Computed values

BaZnCO3F2 (P63/m) / HSE06 hybrid DFT / calculated E_g 7.15 eV
MgNi2Sb (Immm) / HSE06 hybrid DFT / calculated E_g 0.00 eV
Pb2ClF5 (I4mm) / evGW0@PBEsol / calculated E_g 3.89 eV
AcZn2PN4 (I-42m), +1.5% biaxial strain in the (100) plane / r²SCAN+rVV10 / calculated E_g 1.76 eV
BeCdZnS3 (Cm) / DD-r²SCANH / calculated E_g 3.87 eV
zinc-blende beryllium selenide (F-43m), -2.4% biaxial strain in the (111) plane / evGW0@r²SCAN / calculated E_g 3.89 eV; vs experiment: unstrained BeSe (F-43m): band gap 4.2 eV
Mo4Pt3Rh (Cmm2) / r²SCAN+rVV10 / calculated E_g 0.00 eV
AlPSiSe (P3m1) / RS-DDH / calculated E_g 1.50 eV